Computed values

r²SCAN predicts that an O atom (bonded to 2 In and 2 Ga; to 1 In and 2 Ga without the defect; 3.63 Å from the defect) at interstitial H (charge -1; as a hydroxyl; nearest metals In at 2.3 Å, Ga at 2.5 Å, Ga at 2.6 Å, Ga at 2.7 Å and Zn at 3.0 Å) in amorphous In-Ga-Zn oxide (In:Ga:Zn = 2:3:1) (remark: such values missed their lab check; a learned potential made the glass; metals trap two of the electrons, and in HSE06 such forms are almost never as stable as charge +1; includes a lasting rearrangement of the glass) has a C_Q(¹⁷O) of 2.72 MHz and an EFG asymmetry parameter η of 0.25. HSE06 on r²SCAN geometries predicts that an O atom (bonded to 3 Ga; 2.82 Å from the defect) at an O vacancy with one H 2.4 Å away (charge -1; as H on metal; the missing O was bonded to 4 Ga; the metals nearest to the vacant site are Ga at 1.2 Å, Ga at 1.5 Å, Ga at 3.2 Å, Ga at 3.4 Å and Ga at 3.4 Å) in amorphous Ga2O3 (remark: such values missed their lab check; a learned potential made the glass; metals trap two of the electrons) has a C_Q(¹⁷O) of 5.89 MHz. r²SCAN gives an O atom (bonded to 2 In and 1 Ga; 2.72 Å from the defect) at an O vacancy (charge 0; the missing O was bonded to 3 Ga; nearest metals Ga at 1.5 Å, Ga at 1.6 Å, Ga at 2.4 Å, In at 3.4 Å and Ga at 3.4 Å) in In-Ga-O in the amorphous phase (In:Ga at. ratio 1:1) (remark: such values missed their lab check; a learned potential made the glass) a C_Q(¹⁷O) of 5.99 MHz and an EFG asymmetry parameter η of 0.07. HSE06 on r²SCAN geometries gives an O atom (bonded to 3 Ga at 1.83 to 1.95 Å) in In-Ga-O in the amorphous phase (In:Ga at. ratio 1:5) (defect-free quenched configuration #4) (remark: such values missed their lab check; a learned potential made the glass) a C_Q(¹⁷O) of 5.58 MHz. r²SCAN gives an O atom (bonded to 2 In and 2 Zn; to 1 In and 2 Zn without the defect; 3.27 Å from the defect) at an O vacancy (charge 0; the missing O was bonded to 2 In and 2 Zn; nearest metals Zn at 1.5 Å, In at 1.9 Å, In at 2.3 Å, Zn at 2.3 Å and Zn at 3.5 Å) in amorphous indium gallium zinc oxide with an atomic ratio of In:Ga:Zn = 3:1:1 (remark: such values missed their lab check; a learned potential made the glass; it may ionize in a larger cell) a C_Q(¹⁷O) of 3.64 MHz and an EFG asymmetry parameter η of 0.54. r²SCAN gives an O atom (bonded to 2 In and 2 Zn at 1.92 to 2.23 Å) in In-Zn-O in the amorphous phase (In:Zn at. ratio 2:1) (defect-free quenched configuration #7) (remark: such values missed their lab check; a learned potential made the glass) a C_Q(¹⁷O) of 1.98 MHz and an EFG asymmetry parameter η of 0.66. LAK on r²SCAN geometries predicts that an O atom (bonded to 2 In and 2 Zn; 3.87 Å from the defect) at interstitial H (charge -1; as H on metal; nearest metals In at 1.9 Å, In at 2.5 Å, In at 2.5 Å, Zn at 2.5 Å and Ga at 2.7 Å) in amorphous In-Ga-Zn oxide (In:Ga:Zn = 2:1:3) (remark: such values missed their lab check; a learned potential made the glass; usually not the lowest form at this charge) has a C_Q(¹⁷O) of -2.93 MHz. HSE06 on r²SCAN geometries gives an O atom (neighbours Ga at 1.91 Å (which has 4 O), Ga at 2.03 Å (5 O), In at 2.31 Å (6 O), In at 2.34 Å (5 O); 2.53 Å from the defect) at an O vacancy holding one H (charge +1; as H on metal; the missing O was bonded to 3 In and 1 Ga; nearest metals In at 2.0 Å, In at 2.1 Å, Ga at 2.1 Å, In at 2.7 Å and Ga at 3.7 Å) in amorphous In-Ga oxide (In:Ga = 3:1) (remark: such values missed their lab check; a learned potential made the glass) a C_Q(¹⁷O) of 2.44 MHz and an EFG asymmetry parameter η of 0.55. HSE06 on r²SCAN geometries gives an O atom (bonded to 4 In; to 4 In and 1 Zn without the defect; 3.47 Å from the defect) at an O vacancy holding two H (charge 0; as two H on metals; the missing O was bonded to 2 In and 2 Zn; nearest metals In at 2.1 Å, Zn at 2.3 Å, In at 2.4 Å, Zn at 2.6 Å and Zn at 3.7 Å) in amorphous In-Ga-Zn oxide (In:Ga:Zn = 5:1:3) (remark: such values missed their lab check; a learned potential made the glass) a C_Q(¹⁷O) of 2.67 MHz. r²SCAN predicts that an O atom (bonded to 4 In at 2.10 to 2.62 Å) in amorphous indium gallium zinc oxide with an atomic ratio of In:Ga:Zn = 4:1:1 (defect-free quenched configuration #6) (remark: such values missed their lab check; a learned potential made the glass) has a C_Q(¹⁷O) of 1.85 MHz and an EFG asymmetry parameter η of 0.80. r²SCAN gives an O atom (bonded to 3 In; 3.33 Å from the defect) at interstitial H (charge -1; as a hydroxyl; nearest metals In at 2.4 Å, In at 2.7 Å, In at 2.8 Å, Ga at 2.9 Å and In at 3.4 Å) in amorphous indium gallium zinc oxide with an atomic ratio of In:Ga:Zn = 10:1:1 (remark: such values missed their lab check; a learned potential made the glass; the structure isn't a minimum in HSE06; it may ionize in a larger cell; metals trap two of the electrons, and in HSE06 such forms are almost never as stable as charge +1; includes a lasting rearrangement of the glass) a C_Q(¹⁷O) of 5.36 MHz and an EFG asymmetry parameter η of 0.59. r²SCAN predicts that an O atom (bonded to 3 In; 1.73 Å from the defect) at an O vacancy holding two H (charge +2; as one H on metal and a hydroxyl; the missing O was bonded to 3 In; nearest metals In at 1.9 Å, In at 2.2 Å, In at 2.7 Å, In at 3.1 Å and In at 3.3 Å) in In-Zn-O in the amorphous phase (In:Zn at. ratio 5:1) (remark: such values missed their lab check; a learned potential made the glass) has a C_Q(¹⁷O) of 3.41 MHz and an EFG asymmetry parameter η of 0.44. r²SCAN gives an O atom (bonded to 1 Ga and 3 Zn; 3.34 Å from the defect) at an O vacancy (charge 0; the missing O was bonded to 4 Zn; nearest metals Zn at 1.5 Å, Zn at 1.8 Å, Zn at 1.9 Å, Zn at 2.5 Å and Zn at 3.3 Å) in Ga-Zn-O in the amorphous phase (Ga:Zn at. ratio 1:5) (remark: such values missed their lab check; a learned potential made the glass) a C_Q(¹⁷O) of -4.62 MHz and an EFG asymmetry parameter η of 0.23. r²SCAN gives an O atom (bonded to 3 In and 1 Zn; 3.64 Å from the defect) at interstitial H (charge -1; as a hydroxyl; nearest metals Zn at 2.3 Å, In at 2.5 Å, Zn at 2.5 Å, Zn at 2.7 Å and In at 3.0 Å) in In-Zn-O in the amorphous phase (In:Zn at. ratio 1:1) (remark: such values missed their lab check; a learned potential made the glass; it may ionize in a larger cell; metals trap two of the electrons, and in HSE06 such forms are almost never as stable as charge +1; includes a lasting rearrangement of the glass; the sign means little, as η is near 1) a C_Q(¹⁷O) of 1.57 MHz and an EFG asymmetry parameter η of 0.97. r²SCAN predicts that an O atom (bonded to 1 Ga and 2 Zn at 1.81 to 2.02 Å) in amorphous Ga-Zn oxide (Ga:Zn = 2:1) (defect-free, quenched sample 4) (remark: such values missed their lab check; a learned potential made the glass) has a C_Q(¹⁷O) of 5.28 MHz and an EFG asymmetry parameter η of 0.38. r²SCAN predicts that an O atom (bonded to 2 In and 2 Zn; 2.48 Å from the defect) at an O vacancy holding two H (charge +2; as one H on metal and a hydroxyl; the missing O was bonded to 2 In and 2 Zn; nearest metals In at 2.1 Å, Zn at 2.1 Å, Zn at 2.4 Å, In at 2.8 Å and Zn at 3.0 Å) in In-Zn-O in the amorphous phase (In:Zn at. ratio 1:2) (remark: such values missed their lab check; a learned potential made the glass) has a C_Q(¹⁷O) of 1.60 MHz and an EFG asymmetry parameter η of 0.73. r²SCAN gives an O atom (bonded to 2 In and 1 Ga; 3.32 Å from the defect) at an O vacancy (charge 0; the missing O was bonded to 2 In and 1 Ga; nearest metals In at 1.7 Å, In at 1.9 Å, Ga at 2.0 Å, In at 3.6 Å and In at 3.8 Å) in In-Ga-O in the amorphous phase (In:Ga at. ratio 2:1) (remark: such values missed their lab check; a learned potential made the glass) a C_Q(¹⁷O) of 4.94 MHz and an EFG asymmetry parameter η of 0.71. r²SCAN predicts that an O atom (bonded to 3 In; 2.49 Å from the defect) at an O vacancy (charge +2; the missing O was bonded to 4 In; nearest metals In at 2.3 Å, In at 2.5 Å, In at 2.6 Å, Zn at 3.2 Å and In at 3.4 Å) in amorphous In-Ga-Zn oxide (In:Ga:Zn = 4:2:3) (remark: such values missed their lab check; a learned potential made the glass) has a C_Q(¹⁷O) of 4.22 MHz and an EFG asymmetry parameter η of 0.85. HSE06 on r²SCAN geometries predicts that an O atom (bonded to 2 In and 1 Ga at 1.80 to 2.31 Å) in amorphous In-Ga oxide (In:Ga = 1:2) (defect-free, quenched sample 8) (remark: such values missed their lab check; a learned potential made the glass) has a C_Q(¹⁷O) of 5.04 MHz. r²SCAN gives an O atom (bonded to 1 Ga and 2 Zn; 2.31 Å from the defect) at an O vacancy with one H 2.6 Å away (charge -1; as H on metal; the missing O was bonded to 1 Ga and 3 Zn; the metals nearest to the vacant site are Ga at 1.5 Å, Zn at 1.7 Å, Zn at 1.8 Å, Zn at 3.0 Å and Ga at 3.3 Å) in amorphous In-Ga-Zn oxide (In:Ga:Zn = 1:3:2) (remark: such values missed their lab check; a learned potential made the glass; metals trap two of the electrons, and in HSE06 such forms are almost never as stable as charge +1) a C_Q(¹⁷O) of 4.67 MHz and an EFG asymmetry parameter η of 0.30. LAK on r²SCAN geometries predicts that an O atom (bonded to 2 In and 2 Zn; 3.23 Å from the defect) at an O vacancy (charge +2; the missing O was bonded to 2 In and 2 Zn; nearest metals Zn at 2.1 Å, Zn at 2.5 Å, In at 2.5 Å, Zn at 2.9 Å and In at 2.9 Å) in In-Zn-O in the amorphous phase (In:Zn at. ratio 1:3) (remark: such values missed their lab check; a learned potential made the glass; includes a lasting rearrangement of the glass) has a C_Q(¹⁷O) of 1.25 MHz. r²SCAN gives an O atom (bonded to 2 In and 2 Zn; 3.00 Å from the defect) at interstitial H (charge -1; as H on metal; nearest metals In at 1.7 Å, Ga at 1.8 Å, Ga at 2.5 Å, Zn at 3.1 Å and Ga at 3.4 Å) in amorphous indium gallium zinc oxide with an atomic ratio of In:Ga:Zn = 1:2:1 (remark: such values missed their lab check; a learned potential made the glass; usually not the lowest form at this charge; includes a lasting rearrangement of the glass) a C_Q(¹⁷O) of -2.01 MHz and an EFG asymmetry parameter η of 0.21. LAK on r²SCAN geometries predicts that an O atom (bonded to 1 In, 1 Ga and 2 Zn; 3.80 Å from the defect) at an O vacancy (charge +2; the missing O was bonded to 3 Ga; nearest metals Ga at 1.6 Å, Ga at 2.1 Å, Ga at 2.7 Å, Ga at 2.7 Å and In at 3.2 Å) in amorphous InGaZnO4 (cooled at 3 K/ps) (remark: such values missed their lab check; a learned potential made the glass; includes a lasting rearrangement of the glass) has a C_Q(¹⁷O) of -2.97 MHz. LAK on r²SCAN geometries predicts that an O atom (bonded to 3 Ga; 2.65 Å from the defect) at interstitial H (charge -1; as a hydroxyl; nearest metals Ga at 2.4 Å, Ga at 2.6 Å, Zn at 2.7 Å, Ga at 2.8 Å and Ga at 2.8 Å) in Ga-Zn-O in the amorphous phase (Ga:Zn at. ratio 1:1) (remark: such values missed their lab check; a learned potential made the glass; metals trap two of the electrons) has a C_Q(¹⁷O) of 5.37 MHz.